First-principles data

One impact of a neutral 25 eV Ar atom on rearranged form of amorphous Al2O3 with F (incident along the normal, aimed at a point 0.1 Å from the highest atom, which is F, on a line that passes 0.07 Å from F 1.3 Å above the top and 0.98 Å from Al at the top, slab at 0 K, depths below the host's highest atom, negative above it) was studied in r²SCAN molecular dynamics (remark: one trajectory, not a mean; a learned potential made the glass), where its distance between the projectile and the closest atom at time 1.2 fs equals 3.22 Å, its distance between the projectile and the closest atom at time 7.1 fs equals 2.57 Å, its distance between the projectile and the closest atom at time 13 fs equals 1.95 Å, its distance between the projectile and the closest atom at time 20.5 fs equals 1.54 Å, its distance between the projectile and the closest atom at time 39.8 fs equals 2.90 Å and its distance between the projectile and the closest atom at time 67 fs equals 2.70 Å.
One impact of a neutral 5 eV F atom on Si(100)-(2×1), with one Br on each dimer atom (incident along the normal, aimed at a point 0.1 Å from the highest Si atom, on a line that passes 0.77 Å from Br 2.1 Å above the top and 0.10 Å from Si at the top, slab at 0 K, depths below the host's highest atom, negative above it) was studied in r²SCAN molecular dynamics (remark: one trajectory, not a mean), where its distance between the projectile and the closest atom at time 1.2 fs equals 3.40 Å, its distance between the projectile and the closest atom at time 9.7 fs equals 2.79 Å, its distance between the projectile and the closest atom at time 18 fs equals 2.20 Å, its distance between the projectile and the closest atom at time 26.5 fs equals 1.64 Å, its distance between the projectile and the closest atom at time 31.2 fs equals 1.49 Å and its distance between the projectile and the closest atom at time 40.4 fs equals 1.85 Å.